First-principles data

When Al(001)/CaF$_{2}$(111) (fluorite structure) is calculated with r²SCAN+rVV10, the equilibrium interfacial distance d$_{0}$ is 2.10 Å. We ran r²SCAN+rVV10 on Cd(0001)/YF$_{3}$(111) (β-YF3 structure) and found that its equilibrium interfacial distance d$_{0}$ is 2.37 Å. We ran r²SCAN+rVV10 on Sb(0001) on ZnF2(100) (rutile structure) and found that its equilibrium interfacial distance d$_{0}$ is 2.64 Å. We ran r²SCAN+rVV10 on Cu(111)/CdF$_{2}$(110) (fluorite structure) and found that its equilibrium interfacial distance d$_{0}$ is 2.27 Å. When Sn(100) on Al2O3(11−20) (corundum structure) is calculated with r²SCAN+rVV10, the equilibrium interfacial distance d$_{0}$ is 2.54 Å. We ran r²SCAN+rVV10 on Tl(0001) on La2O3(0001) (A-type sesquioxide structure) and found that its equilibrium interfacial distance d$_{0}$ is 2.86 Å. We ran r²SCAN+rVV10 on Cu(111)/CaSnO$_{3}$(001) (orthorhombic perovskite structure) and found that its equilibrium interfacial distance d$_{0}$ is 1.63 Å. We ran r²SCAN+rVV10 on Ta(110) on Ti-ended CaTiO3(010) (orthorhombic perovskite structure) and found that its equilibrium interfacial distance d$_{0}$ is 1.19 Å. When Mo(110)/MgF$_{2}$(100) (rutile structure) is calculated with r²SCAN+rVV10, the equilibrium interfacial distance d$_{0}$ is 2.16 Å. We ran r²SCAN+rVV10 on Ag(001)/YOF(0001) (rhombohedral oxyfluoride structure) and found that its equilibrium interfacial distance d$_{0}$ is 2.59 Å. We ran r²SCAN+rVV10 on Rh(111) on LaAlO3(10−14) (rhombohedral perovskite structure) and found that its equilibrium interfacial distance d$_{0}$ is 1.96 Å. We ran r²SCAN+rVV10 on Pt(001)/KCl(001) (rock salt structure) and found that its equilibrium interfacial distance d$_{0}$ is 2.62 Å. When Cu(001)/BaSO$_{4}$(001) (baryte structure) is calculated with r²SCAN+rVV10, the equilibrium interfacial distance d$_{0}$ is 2.13 Å. We ran r²SCAN+rVV10 on CuPd(110)/BaO-ended BaZrO$_{3}$(001) (cubic perovskite structure) and found that its equilibrium interfacial distance d$_{0}$ is 2.42 Å. When Ag(001) on TiO2-ended SrTiO3(001) (cubic perovskite structure) is calculated with r²SCAN+rVV10, the equilibrium interfacial distance d$_{0}$ is 2.43 Å. We ran r²SCAN+rVV10 on Pt(111) on Mg-ended KMgF3(001) (cubic perovskite structure) and found that its equilibrium interfacial distance d$_{0}$ is 2.77 Å.